Relaxed structures from a DFT study of interstitial B at the Σ5 (310)[001] symmetric tilt grain boundary in θ-CuAl2

They can include metastable forms and reference structures, such as a clean host or a free molecule. Learned potentials proposed many of the starting structures, and made any amorphous part.

A bicrystal and its third vector (Al112BCu56), relaxed in r2SCAN:
169
Lattice="9.5995 0 -0.0081 -2.3999 9.4891 0.0067 -0.0226 0.0132 26.7531" pbc="T T T"
Cu 1.18 1.064 -0.002
Cu 3.586 1.062 0.001
Cu 5.98 1.062 -0.001
Cu 8.386 1.061 -0.002
Al -0.017 3.394 0.009
Al 4.784 3.397 0.002
Al 2.383 5.227 0.003
Al 7.177 5.227 0.001
Al -0.018 6.385 0.01
Al 4.779 6.391 0
Al 2.381 8.309 0
Al 7.179 8.31 -0.001
Al -0.017 8.808 1.519
Al 4.78 8.809 1.517
Al 2.38 2.551 1.649
Al 7.182 2.55 1.648
Cu -1.19 4.744 1.99
Cu 1.157 4.743 2
Cu 3.608 4.741 1.992
Cu 5.955 4.742 1.992
Al 4.786 0.732 2.249
Al -0.015 0.732 2.254
Al 2.386 6.947 2.265
Al 7.182 6.946 2.267
Al -0.023 3.113 3.522
Al 4.779 3.113 3.524
Al -0.018 6.303 3.619
Al 4.786 6.297 3.624
Cu -1.213 8.56 3.791
Cu 1.18 8.558 3.79
Cu 3.589 8.555 3.79
Cu 5.979 8.559 3.791
Al 2.381 1.299 4.085
Al 7.181 1.303 4.078
Al 2.379 4.495 4.221
Al 7.182 4.5 4.215
Al 2.387 6.935 5.379
Al 7.183 6.931 5.379
Al -0.017 0.593 5.471
Al 4.785 0.596 5.454
Cu 1.181 2.831 5.734
Cu 3.575 2.83 5.748
Cu 5.981 2.834 5.737
Cu 8.378 2.832 5.731
Al -0.014 5.077 5.999
Al 4.773 5.073 6.013
Al -0.017 8.283 6.049
Al 4.782 8.294 6.055
Al 2.375 1.177 7.281
Al 7.189 1.197 7.286
Al 7.181 4.427 7.334
Al 2.37 4.387 7.39
Cu 1.186 6.64 7.61
Cu 3.588 6.647 7.615
Cu -1.212 6.664 7.615
Cu 5.984 6.668 7.624
Al 2.392 8.873 7.847
Al 7.189 8.905 7.879
Al 4.78 2.548 7.963
Al -0.007 2.558 7.973
Al -0.015 5.003 9.137
Al 4.811 5.005 9.133
Al -0.017 8.178 9.266
Al 4.786 8.182 9.284
Cu 3.592 0.881 9.488
Cu 5.999 0.909 9.533
Cu 1.193 0.934 9.561
Cu 8.381 0.943 9.558
Al 7.256 3.247 9.701
Al 2.383 3.141 9.841
Al 2.389 6.4 9.821
Al 7.203 6.413 9.841
Al 4.96 2.601 10.905
Al -0.046 2.565 11.091
Al 2.345 8.775 11.103
Al 7.176 8.807 11.127
Cu 1.186 4.833 11.349
Cu 3.554 4.775 11.32
Cu 6.02 4.819 11.414
Cu 8.361 4.793 11.386
Al -0.058 6.995 11.741
Al 7.17 0.74 11.845
Al 2.355 0.825 11.833
Al 4.733 6.971 11.754
B 3.338 2.77 12.236
Al 4.736 1.295 13.337
Al -0.081 1.245 13.414
Al 7.128 3.217 13.353
Al 0.007 4.236 13.367
Al 4.625 4.218 13.363
Al 2.34 6.157 13.366
Al 7.154 6.173 13.373
Cu -1.252 8.52 13.373
Cu 1.155 8.514 13.363
Cu 3.54 8.516 13.374
Cu 5.946 8.491 13.375
Al 2.302 2.988 14.071
Al 7.132 0.74 14.908
Al 2.35 0.526 15.045
Al -0.064 6.997 15.021
Al 4.753 7.005 15.031
Cu 5.954 4.777 15.327
Cu 8.306 4.781 15.322
Cu 1.156 4.827 15.389
Cu 3.527 4.837 15.426
Al 2.374 8.789 15.644
Al -0.069 2.594 15.732
Al 4.731 2.575 15.709
Al 7.118 8.781 15.654
Al 2.344 6.432 16.935
Al 7.147 6.394 16.899
Al 2.337 3.219 17.044
Al 7.133 3.246 17.004
Cu 1.137 0.947 17.23
Cu 3.545 0.942 17.245
Cu 5.948 0.973 17.19
Cu 8.332 0.969 17.199
Al -0.056 8.2 17.488
Al 4.74 8.227 17.483
Al -0.071 5.025 17.614
Al 4.742 5.034 17.61
Al -0.061 2.596 18.796
Al 4.735 2.594 18.79
Al 2.347 8.917 18.879
Al 7.139 8.916 18.875
Cu -1.256 6.681 19.144
Cu 3.543 6.691 19.147
Cu 5.939 6.686 19.121
Cu 1.139 6.678 19.153
Al 2.335 4.445 19.418
Al 7.139 4.438 19.396
Al 2.337 1.212 19.482
Al 7.133 1.228 19.457
Al 4.744 5.104 20.742
Al -0.061 8.311 20.715
Al 4.74 8.325 20.696
Al -0.066 5.102 20.762
Cu 1.135 2.859 21.023
Cu 3.534 2.861 21.024
Cu 5.938 2.863 21.017
Cu 8.333 2.857 21.021
Al -0.064 0.619 21.294
Al 4.736 0.626 21.287
Al 2.341 6.962 21.377
Al 7.137 6.961 21.366
Al 2.337 4.528 22.538
Al 7.138 4.528 22.537
Al 2.336 1.328 22.673
Al 7.136 1.333 22.676
Cu -1.258 8.587 22.975
Cu 1.135 8.589 22.974
Cu 3.543 8.589 22.961
Cu 5.933 8.588 22.96
Al -0.06 6.329 23.142
Al 4.739 6.329 23.13
Al -0.065 3.148 23.248
Al 4.736 3.145 23.236
Al -0.06 0.759 24.512
Al 4.739 0.759 24.506
Al 2.34 6.979 24.487
Al 7.138 6.977 24.484
Cu 1.112 4.775 24.775
Cu 3.565 4.776 24.768
Cu 5.911 4.773 24.763
Cu 8.364 4.774 24.768
Al 2.339 2.583 25.107
Al 7.138 2.582 25.107
Al -0.062 8.833 25.248
Al 4.734 8.835 25.236
